Simulation summary

| compound | space group | system | method | remark | result |
|---|---|---|---|---|---|
| sapphire (Al2O3) | - | Ga atom occupying an Al lattice site paired with a Ga atom occupying an Al lattice site (Ga_Al–Ga_Al), charge -1, spin 1/2, about C1 symmetry, nucleus: Al with 6 O at 1.80 to 1.99 Å, 3.72 Å from the atom with the most spin | HSE06 | this charge is never the stable one; the isotropic part lacks core polarization | principal ²⁷Al hyperfine value (smallest in size) 12.6 MHz; principal ²⁷Al hyperfine value (middle in size) 13.0 MHz; principal ²⁷Al hyperfine value (largest in size) 14.5 MHz |
| a-Ga-Zn-O (cation ratio Ga:Zn = 1:2) | - | Zn atom (with a share of the trapped electrons; neighbours O at 1.94, 2.00 and 2.09 Å; nearest metal Ga at 2.40 Å; 4.02 Å from the defect) at interstitial H (charge -1; as a hydroxyl; nearest metals Zn at 2.2 Å, Zn at 2.4 Å, Zn at 2.5 Å, Zn at 2.6 Å and Zn at 2.7 Å) | HSE06 ΔSCF on r2SCAN geometries | not checked against measurements; a learned potential made the glass; metals trap two of the electrons, and in HSE06 such forms are almost never as stable as charge +1; includes a lasting rearrangement of the glass; without the cell's charged background, about 0.2 eV higher per unit of positive charge | core-level Zn 2p binding-energy shift (relative to its element's mean in the defect-free film) -0.53 eV |
| single Mn atom adsorbed on Cu(100) at a biaxial strain of −3% | - | - | transition-state theory on PBEsol with r2SCAN+rVV10's prefactor | not checked against measurements | rate per path of hopping in the easiest direction (25 °C) 65000 s⁻¹; rate per path of hopping in the easiest direction (100 °C) 2.3e+06 s⁻¹; rate per path of hopping in the easiest direction (250 °C) 1.3e+08 s⁻¹; rate per path of hopping in the easiest direction (400 °C) 1.3e+09 s⁻¹ |
| β-N4Si3 | P63/m | interstitial H atom paired with a C atom occupying a N lattice site (H_i–C_N), N site surrounded by 3 Si atoms averaging 1.73 Å away, m_tot(q = +2) = 0 μB, m_tot(q = +1) = 1 μB, q = +1 not in its ground-state configuration | HSE06 | one charge is never the lowest (negative U); the pair isn't bound at some charges | transition level above valence band (+2/+1) 0.43 eV; transition level below conduction band (+2/+1) 5.34 eV |
| the gas-phase abstraction Ti(CH3CH(CH3)O)4 + OH → Ti(CH3CH(CH2)O)(CH3CH(CH3)O)3 + H2O | - | - | transition-state theory with Eckart tunneling on PW6B95-D3(BJ)//ωB97X-D3(BJ) | not checked against measurements; overstated, as the saddle lies below the reactants | log10 of the rate constant in cm³ molecule⁻¹ s⁻¹ (100 °C, high-pressure limit) -10.5; log10 of the rate constant in cm³ molecule⁻¹ s⁻¹ (200 °C, high-pressure limit) -11.1; log10 of the rate constant in cm³ molecule⁻¹ s⁻¹ (300 °C, high-pressure limit) -11.5; log10 of the rate constant in cm³ molecule⁻¹ s⁻¹ (400 °C, high-pressure limit) -11.8 |
| rutile F2Mg | - | interstitial Ni atom (Ni_i), best-case growth conditions for incorporation, μ_Ni = 0 eV with the elemental standard state as zero | r2SCAN with HSE06 band edges | a lower state may be missing; not checked against measurements | formation energy with Fermi level at valence band top (charge +1) -1.36 eV; formation energy with Fermi level at valence band top (charge 0) 5.75 eV; formation energy with Fermi level at valence band top (charge -1) 14.66 eV; formation energy with Fermi level at valence band top (charge -2) 23.96 eV |
| bare Ru(0001) surface | - | band of the Ru-C stretch of CH2 bonded to C and Ru (mixed with the skeletal bend at CH bonded to two C, Pt and Ru; one mode per cell) at the reacting site after the step Pt(MeCp)Me3 → C9H15Pt* + H* (Pt(MeCp)Me3 dissociates at a C-H bond of the ring's methyl), cell area 1.0 nm² | rev-vdW-DF2 | not checked against measurements; the product may have lower forms | infrared intensity (per cell, field normal to the surface) 16 km/mol |
| a-HfO2 with OH at 6.7 per nm², then bromine-substituted (Br for OH, 1.7 per nm²) | - | recoil ejection of HfBr from the surface, E_recoil = 16.45 eV applied to HfBr as a whole along the outward surface normal, 5 Hf-O surface bonds, Hf 2.58 Å below the topmost atom, 1.19 nm² cell, 0 K, single trajectory, desorbing fragment = kicked atoms and any ligands dragged along, minus those lost | r2SCAN molecular dynamics | may be off, as the trajectory didn't conserve energy well; a learned potential made the glass | force pulling the departing fragment back (at 172.28 fs) 2.38 eV/Å; force pulling the departing fragment back (at 223.28 fs) -1.01 eV/Å; force pulling the departing fragment back (at 271.28 fs) 0.66 eV/Å; force pulling the departing fragment back (at 323.1 fs) 1.94 eV/Å |
| a-In-Ga-O (cation ratio In:Ga = 2:1) | - | O atom (bonded to 2 In and 1 Ga; 2.98 Å from the defect) at interstitial H (charge -1; as H on metal; nearest metals Ga at 1.5 Å, In at 2.5 Å, Ga at 2.6 Å, Ga at 3.1 Å and In at 3.4 Å) | LAK on r2SCAN geometries | such values missed their lab check; a learned potential made the glass; usually not the lowest form at this charge; includes a lasting rearrangement of the glass | quadrupole coupling C_Q of ¹⁷O 4.69 MHz |
| reaction in water of the HF2⁻ anion with the silicon nitride model compound Si(OH)3-NHSiH3 to break the Si–N bond | - | no further explicit solvent waters, etchant at 1 M, associative pathway | ωB97M-V/SMD//B3LYP-D4 | this method missed its lab check; with so few waters the barrier may be far off; ωB97M-V's Si-N barriers are far below those from measured etch rates | gas-phase electronic part of the Gibbs energy barrier at 25 °C 57.4 kJ/mol; continuum solvation part of the Gibbs energy barrier at 25 °C -29.9 kJ/mol; zero-point part of the Gibbs energy barrier at 25 °C 6.4 kJ/mol; thermal enthalpy part of the Gibbs energy barrier at 25 °C -4.4 kJ/mol; entropic (-TΔS) part of the Gibbs energy barrier at 25 °C 11.8 kJ/mol |
| Nb2O5 in the amorphous state | - | reaction Nb-O + HF → Nb-F + H-O of one molecule with one Nb-O bond, one scissile bond of 3.99 Å selected for a low-lying transition state, with 6 O around the target Nb and 2 Nb around the leaving O, whose other bonds are at 55° and 167° to it | rev-vdW-DF2 on r2SCAN+rVV10 geometries | the same calculation in r2SCAN+rVV10 missed its lab check on reaction energies; a learned potential made the glass; other bonds change too; the search is unsure in glasses with a metal; the molecule falls apart with no barrier; the attacked bond doesn't fully break; counted from a lower form of the glass | reaction energy (from the free gas and the empty glass, negative if favourable) -1.25 eV |
| ZnO (wurtzite), Cd content 8.33% of cation sites | - | (0001) monodomain film, in-plane biaxial strain -2%, a single quasi-random Zn44Cd4O48 configuration | LDA | not checked against measurements | piezoelectric constant e33 1.13 C/m²; piezoelectric constant e31 -0.84 C/m²; piezoelectric constant e15 -0.63 C/m²; piezoelectric constant e31,f of a clamped film -1.40 C/m² |
| a free-standing (010) film of 6 cation layers cut from polar orthorhombic (Pca21) Hf0.5Zr0.5O2 | - | polar axis c, Hf and Zr in alternate planes, 2×1 cell, bare, doped with 2 Gd for Hf and 1 O vacancy per 53 Å² cell, dopants in the middle layers | one-shot HSE06 on r2SCAN+rVV10 orbitals and geometries | not checked against measurements; the doped film is only metastable; the k-mesh can miss a band edge; 4f levels left out | ionisation energy (face with the higher vacuum level) 8.85 eV; ionisation energy (face with the lower vacuum level) 8.74 eV; electron affinity (face with the higher vacuum level) 4.02 eV; electron affinity (face with the lower vacuum level) 3.92 eV; calculated band gap (counting any surface states) 4.8 eV |
| niobium nitride NbN | Fm-3m | tensile axis [111], superimposed isotropic tension held at 2 GPa, remaining stresses relaxed, with the hydrostatically expanded crystal as the stress and strain reference | r²SCAN | in r2SCAN the structure is unstable, or nearly so, even before it's strained | transverse strain (perpendicular to the load and to [1-10], at 1% tensile strain) -0.4 %; transverse strain (perpendicular to the load and to [1-10], at 2.5% tensile strain) -1.0 %; transverse strain (perpendicular to the load and to [1-10], at 5% tensile strain) -1.9 %; transverse strain (perpendicular to the load and to [1-10], at 7.5% tensile strain) -2.8 %; transverse strain (perpendicular to the load and to [1-10], at 10% tensile strain) -3.6 %; transverse strain (perpendicular to the load and to [1-10], at 12.5% tensile strain) -4.6 % |
| a-SiO2-coated a-InGaZnO4 | - | O atom (bonded to 1 S at 1.53 Å and 1 Ga at 1.92 Å with an angle of 131°; bonded to the added S; 3.4 Å into the amorphous InGaZnO4 from the interface) at an O vacancy with added S (charge +6; 2.8 Å into the amorphous InGaZnO4 from the interface) in a stack | HSE06 ΔSCF | atoms' shifts narrowly missed their lab check; one small model of the interface; includes a wider rearrangement of the stack; an unsure alignment; atoms move off their sites; the passivant doesn't stay bonded at the defect | core-level O 1s binding-energy shift (relative to the same atom without the defect) 2.48 eV |
| wurtzite GaN | P63mc | Li on Ga's site next to S on N's site, charge +1, spin 1, about Cs symmetry, nucleus: Ga with 4 N at 1.92 to 1.98 Å, 1.98 Å from the atom with the most spin, mean of 2 alike | DD-PBE0 on HSE06 geometries | the isotropic part lacks core polarization | isotropic ⁶⁹Ga hyperfine coupling a -48.8 MHz; axial ⁶⁹Ga hyperfine coupling b (A∥ = a + 2b) 2.11 MHz |
| unsupported (100) thin film of fluorite-structured CeO2 (Fm-3m) with 6 cation layers | - | per face and per 29 Å² cell: 1 O exchanged, each for 2 Cl | one-shot HSE06 on r2SCAN+rVV10 orbitals and geometries | not checked against measurements; one-shot gaps come out too wide in this compound; the k-mesh can miss a band edge | electron affinity (mean of both faces) 5.08 eV; calculated band gap (counting any surface states) 3.6 eV |
| formation of GeH3SiHF2 from GeH4 and SiF2 via gas-phase insertion | - | - | transition-state theory with Eckart tunneling on PW6B95-D3(BJ)//ωB97X-D3(BJ) | the same calculation in ωB97M-V missed its lab check on rates; may be far slower at low pressure | log10 of the rate constant in cm³ molecule⁻¹ s⁻¹ (100 °C, high-pressure limit) -30.0; log10 of the rate constant in cm³ molecule⁻¹ s⁻¹ (200 °C, high-pressure limit) -26.3; log10 of the rate constant in cm³ molecule⁻¹ s⁻¹ (300 °C, high-pressure limit) -23.9; log10 of the rate constant in cm³ molecule⁻¹ s⁻¹ (400 °C, high-pressure limit) -22.1 |
| hydroxylated (0001) surface of wurtzite ZnO with 5.6 bridging OH groups per nm² | - | O atom (bonded to C, and to Zn of the surface; O-C 1.30 Å, O-surface Zn 2.07 Å) of intact adsorbed Mo(CO)6, adsorbate coverage of 0.92 per nm² | PBEsol ΔSCF on r2SCAN+rVV10 geometries | not checked against measurements; the slab has an unscreened polarization field; a bond of the surface opens | core-level O 1s binding-energy shift (relative to O bonded to C in gaseous hexacarbonylmolybdenum) -5.66 eV |
| an antiparallel bilayer of GaSe-type AlS in AbbA CbbC stacking | - | sites lettered from the bottom, anions in capitals | HSE06 on r2SCAN+rVV10 geometries | not checked against measurements | calculated band gap 2.6 eV |
| amorphous Ga-Zn oxide (Ga:Zn = 5:1) | - | O atom (bonded to 3 Ga; 3.03 Å from the defect) at interstitial H (charge -1; as a hydroxyl; nearest metals Zn at 2.5 Å, Ga at 2.5 Å, Ga at 2.6 Å, Ga at 2.6 Å and Ga at 2.8 Å) | r²SCAN | not checked against measurements; a learned potential made the glass; metals trap two of the electrons; without the cell's charged background, about 0.2 eV higher per unit of positive charge; with the core hole its sign may differ | initial-state O 1s binding-energy shift (relative to its element's mean in the defect-free film) -0.76 eV; initial-state O 1s binding-energy shift (relative to the same atom without the defect) -0.69 eV |
| amorphous SiO2 structure of typical density obtained via bond-switching moves | - | reaction Si-O + HBr → Si-Br + H-O of one molecule with one Si-O bond, search over bonds of this kind, lowest result | rev-vdW-DF2 on r2SCAN+rVV10 geometries | the same calculation in r2SCAN+rVV10 missed its lab check on reaction energies; the glass is a bond-switching model | reaction energy (from the free gas and the empty glass, negative if favourable) 0.03 eV |
| O-doped AlN (P63mc, 1.39% of N sites substituted, 6.7×10²⁰ cm⁻³) | - | neutral dopants in a periodic supercell, undoped r2SCAN lattice parameters, without SOC | HSE06 on r2SCAN geometries | not checked against measurements; its carriers are neither clearly free nor bound | dopant scattering potential for electrons (rms matrix element times cell volume, between states 0.42 Å⁻¹ apart and 0.50 eV from the band edge) 290 eV Å³ |
| rock-salt Zn0.67Mg0.33O with 4.17% Hf substitution and 4.17% compensating cation vacancies (both per cation site) | - | fully relaxed Zn28Mg16Hf2O48 supercell, one special quasi-random structure | r²SCAN | the same calculation in r2SCAN+rVV10 missed its lab check | energy relative to the wurtzite phase 6.4 meV per formula unit |